Calculated properties

Within SevenNet-0 (machine-learned potential), Cu4In3AuSn4 (I-42m) is found to have a highest zone-centre vibration of the computed cell of 169.5 cm⁻¹ and an energy of mixing from CuInSn and CuAuSn in the P42/mmc structure of -1.106 meV/atom.

Sn2Sb2Te3Se2 (Cm) was studied in DFT (PBEsol) (remark: doubtful: differences from other cells or methods may come from unequal k-meshes, smearings or other settings), where its highest zone-centre vibration of the computed cell equals 149.7 cm⁻¹.

LaLu3Se4F4 (Imm2) was studied in hybrid DFT (HSE06), where its highest zone-centre vibration of the computed cell equals 468.8 cm⁻¹.

YSeCl (Pmmn) was studied in DFT-LDA, where its highest zone-centre vibration of the computed cell equals 267.5 cm⁻¹.

InSeI (C2/m) was studied in rVV10, where its highest zone-centre vibration of the computed cell equals 205.1 cm⁻¹.

HfZrCl4 (Pm) was studied in r2SCAN+D3(BJ), where its highest zone-centre vibration of the computed cell equals 335.6 cm⁻¹ and its energy of mixing from ZrCl2 and HfCl2 in the R3m structure equals -0.123 meV/atom.

Within DFT (r2SCAN), Ni4Al3In5 (P-43m) is found to have a highest zone-centre vibration of the computed cell of 247.5 cm⁻¹ and an energy of mixing from NiIn2 and NiAl2 in the Fm-3m structure of 60.64 meV/atom.

CaGeCl4 (C2/m) was studied in DFT-LDA, where its highest zone-centre vibration of the computed cell equals 296.1 cm⁻¹.

Within PET-OMat-S (machine-learned potential), In2AlGaNSb3 (Pmm2) is found to have a highest zone-centre vibration of the computed cell of 456.2 cm⁻¹.

Pb2ClF5 (I4mm) was studied in PET-MAD-S 1.6 (machine-learned potential), where its highest zone-centre vibration of the computed cell equals 495.7 cm⁻¹.

InAlSeS (P3m1) was studied in r2SCAN+D3(BJ), where its highest zone-centre vibration of the computed cell equals 394.1 cm⁻¹.

Within DFT (r2SCAN), BaSrNb4O12 (P2/m) is found to have a highest zone-centre vibration of the computed cell of 844.9 cm⁻¹.

Cs2Li4BrCl5 (I-42m) was studied in DFT (r2SCAN), where its highest zone-centre vibration of the computed cell equals 395.5 cm⁻¹ and its energy of mixing from CsLi2Br3 and CsLi2Cl3 in the P-4m2 structure equals 7.558 meV/atom.

Within hybrid DFT (HSE06), W2S3O3 (C2/m) (remark: doubtful: it relaxed to a cell whose proportions differ from the given one's by over 8%) is found to have a highest zone-centre vibration of the computed cell of 848.4 cm⁻¹ and an energy of mixing from WO3 and WS3 in the P4/nmm structure of 33.01 meV/atom.

Within SG4, KSrBi (P4/nmm) is found to have a highest zone-centre vibration of the computed cell of 145.9 cm⁻¹.

Within hybrid DFT (HSE06), K2GeAs2 (Ibam) is found to have a highest zone-centre vibration of the computed cell of 278.0 cm⁻¹.

Within PET-OMAD-S (machine-learned potential), CuAlSeS (Pm) is found to have a highest zone-centre vibration of the computed cell of 473.9 cm⁻¹ and an energy of mixing from CuAlSe2 and CuAlS2 in the P42/m structure of 0.023 meV/atom.

cubic CsGeBr3 was studied in hybrid DFT (HSE06), where its highest zone-centre vibration of the computed cell equals 158.5 cm⁻¹.

Within SevenNet-0 (machine-learned potential), HfTiN2S (I4mm) is found to have a highest zone-centre vibration of the computed cell of 735.2 cm⁻¹.

Within rev-vdW-DF2, alpha-WO3 (P4/nmm) (under biaxial strain of -3.6% in the (100) plane, other dimensions fixed) is found to have a highest zone-centre vibration of the computed cell of 1137 cm⁻¹, an energy relative to the unstrained cell of 48.72 meV/atom and a mean in-plane stress, positive in tension of -17.32 GPa.

zircon-type LuVO4 (I41/amd) was studied in PET-OMAD-S+D3(BJ) (machine-learned potential), where its highest zone-centre vibration of the computed cell equals 869.5 cm⁻¹.

CuCl3 (C2/m) (-2.4% uniaxial strain parallel to [001]) was studied in rVV10, where its highest zone-centre vibration of the computed cell equals 273.1 cm⁻¹, its largest spin moment on one atom equals 0.677 μB, its energy relative to the unstrained cell equals 0.938 meV/atom and its uniaxial stress, positive in tension equals -0.590 GPa.

AgMnInS3 (P1) (ε_biax = +1% in the (001) plane) was studied in DFT (PBEsol), where its highest zone-centre vibration of the computed cell equals 329.1 cm⁻¹, its largest spin moment on one atom equals 3.978 μB, its energy relative to the unstrained cell equals 1.125 meV/atom and its mean in-plane stress, positive in tension equals 0.806 GPa.

Ba3Pb2SnS6 (C2) was studied in DFT (r2SCAN), where its highest zone-centre vibration of the computed cell equals 239.5 cm⁻¹ and its energy of mixing from Ba5SnS6 and Pb5SnS6 in the C2/m structure equals -0.179 meV/atom.

Gd3GaO6 (Cm) was studied in DFT (r2SCAN), where its highest zone-centre vibration of the computed cell equals 705.6 cm⁻¹ and its largest spin moment on one atom equals 6.903 μB.

Rb2InBiBr6 (R3) was studied in CAM-B3LYP, where its highest zone-centre vibration of the computed cell equals 153.7 cm⁻¹.

Within DFT (PBEsol), H4PF (P-43m) is found to have a highest zone-centre vibration of the computed cell of 2179 cm⁻¹.

ZnZr3O (Pm-3m) was studied in MACE-MPA-0 (machine-learned potential), where its highest zone-centre vibration of the computed cell equals 504.2 cm⁻¹.

In2Ge2O7 (P21/c) was studied in MACE-MPA-0+D3(BJ) (machine-learned potential), where its highest zone-centre vibration of the computed cell equals 962.8 cm⁻¹.

Within DFT (r2SCAN), K2OsO2Br4 (I4/mmm) is found to have a highest zone-centre vibration of the computed cell of 959.6 cm⁻¹.

Within PET-OMAD-S (machine-learned potential), In2TeSe (Ima2) is found to have a highest zone-centre vibration of the computed cell of 210.9 cm⁻¹.

CsKBaMnBr6 (P3m1) was studied in MACE-MPA-0 (machine-learned potential), where its highest zone-centre vibration of the computed cell equals 168.1 cm⁻¹.